Computed values

orthorhombic CaTaO3 (Imma)
functional: HSE
DOS within ~0.4 eV of EF: 0.258 states/eV per atom